Simulation summary

With DFT (PBEsol), we obtain for a neutral Al-on-Ga antisite in GaAl5N6 (P3m1) (48-atom cell, from the pure elements) an E_f of -1.83 eV.